{"formula": "Pt2Zr5N4", "sg": "P-3m1", "xc": "r2SCAN", "cell volume per atom [A^3/atom]": 14}
{"formula": "DyCo2In", "sg": "Pmma", "xc": "r2SCAN", "remark": "4f moments left out; the magnetic order is undecided", "maximum local magnetic moment [μB]": 1.90, "μ_0M_s [T]": 0.00, "absolute spin polarisation at the Fermi level [%]": 0.00, "lowest energy among non-FM spin configurations, referenced to FM [meV per magnetic atom]": -2}
{"formula": "NiTi2O5", "sg": "Cmcm", "xc": "HSE06", "enthalpy of formation [eV atom⁻¹]": -2.8}
{"formula": "ScMg2Rh3 (10-12) surface", "sg": "P-3m1", "xc": "r2SCAN", "surface energy γ [J/m2]": 1.8}